Within r2SCAN meta-GGA, monoclinic Al1 N5 Na2 O1 Si3 (space group P2₁, monoclinic) is found to have a formation energy from the elements of -1.52 eV/atom. Within r2SCAN+rVV10, Y3Co2Te2 (space group P-3m1) is found to have a mass of Mg taken up in step 1 relative to initial sample mass of 6.0 %. Cmcm BaPd(010) on Fm-3m KCl(100) was studied in r2SCAN+rVV10 (remark: this method failed a lab check: work of separation), where its ideal work of separation (W_sep) equals 0.492 J m-2. Within r2SCAN+rVV10, tetragonal C1 Ta2 Ti1 (space group P4/nmm, tetragonal) (partner: MgO(001)) is found to have a work of adhesion Wad on MgO(001) (r2SCAN+rVV10) of 2.49 J m-2.